Calculated properties

Within r2SCAN+rVV10, a shorted capacitor of tetragonal (P4mm) BaTiO3 (001) between Pt(001) electrodes (17 cation planes thick, ending in BaO, fcc Pt strained to fit the film, abrupt single-domain model, at the interface that the polarization points away from) (remark: not checked against measurements) is found to have an areal density of contacts from the film's O to the electrode's Pt of 6.4 per nm², a shortest length of contacts from the film's O to the electrode's Pt of 2.09 Å, a mean length of contacts from the film's O to the electrode's Pt of 2.09 Å, an areal density of contacts from the film's Ba to the electrode's Pt of 31.8 per nm², a shortest length of contacts from the film's Ba to the electrode's Pt of 2.89 Å and a mean length of contacts from the film's Ba to the electrode's Pt of 3.56 Å.

Within r2SCAN+rVV10, the Pt(001)/P4mm-PbTiO₃(001)/Pt(001) junction in short circuit (17 cation planes thick, ending in PbO, at -1% biaxial strain, fcc Pt strained to fit the film, abrupt single-domain model, at the interface that the polarization points away from) (remark: not checked against measurements) is found to have an areal density of contacts from the film's O to the electrode's Pt of 6.8 per nm², a shortest length of contacts from the film's O to the electrode's Pt of 1.98 Å, a mean length of contacts from the film's O to the electrode's Pt of 1.98 Å, an areal density of contacts from the film's Pb to the electrode's Pt of 6.8 per nm², a shortest length of contacts from the film's Pb to the electrode's Pt of 2.77 Å and a mean length of contacts from the film's Pb to the electrode's Pt of 2.77 Å.